First-principles data

| compound | symmetry | theory | volume [Å³ per atom] |
|---|---|---|---|
| Cu2Ti | P6/mmm, hexagonal | DFT (PBEsol) | 13 |